compound  space group  method  birefringence at 589 nm, if that lies below the direct gap  refractive index at 589 nm, if that lies below the direct gap
HgZn3Ge2S8  C2  r²SCAN with independent particles and HSE06's gap, at 589 nm  0.030  2.50